Calculated properties

r2SCAN ΔSCF on r2SCAN+rVV10 geometries predicts that an F atom (bonded to C; one of 6 alike) of intact adsorbed hexafluoroacetylacetone (enol) on hydroxylated monoclinic HfO2(-111), with 2.3 terminal OH, 2.3 bridging OH and 2.3 H2O per nm² (coverage 0.76 per nm²) (remark: not checked against measurements; at best metastable, as a reacted form is lower; a bond of the surface opens) has a core-level F 1s binding-energy shift (relative to F bonded to C in gaseous Hhfac, a mean over 6 such atoms) of -1.80 eV, an initial-state part of the F 1s shift (relative to F bonded to C in gaseous Hhfac, a mean over 6 such atoms) of -0.70 eV and a final-state (screening) part of the F 1s shift (relative to F bonded to C in gaseous Hhfac, a mean over 6 such atoms) of -1.10 eV.